Q: What does SevenNet-l3i5 (machine-learned potential) give for ThZnSe3 (Cmcm) (remark: without LO-TO splitting)?
A: The maximum zone-center phonon frequency (no LO-TO splitting) is 218 cm-1.

Q: What does LDA+U give for ordered Mg0.5Zn0.5O (P4/mmm) ((001) in-plane biaxial strain of +3%, no out-of-plane cell relaxation) (remark: without LO-TO splitting)?
A: The maximum zone-center phonon frequency (no LO-TO splitting) is 507 cm-1.

Q: What does Tersoff (force field) give for GeSi5 (I-4m2) (-1% isotropic strain within the (110) plane) (remark: without LO-TO splitting)?
A: The maximum zone-center phonon frequency (no LO-TO splitting) is 534 cm-1.

Task: estimate the PBEsol result for cadmium metagermanate (R-3c) (remark: without LO-TO splitting).
Answer: maximum zone-center phonon frequency (no LO-TO splitting) 721 cm-1